Crystal  Symmetry  Case  Theory  Result
Sr3VN3  Cmcm  neutral Sr vacancy (site 1 of 2), 28-atom cell  PBEsol+DMFT  largest lasting moment of a d shell in the paramagnet 0.526 μB; largest instantaneous moment of a d shell 1.655 μB
V2O3 (vanadium(III) oxide)  C2/m  (100) slab, film 9.9 angstroms in thickness  PBEsol+DMFT  largest lasting moment of a d shell in the paramagnet 0.683 μB; largest instantaneous moment of a d shell 1.796 μB; mass enhancement of the quasiparticles 1.793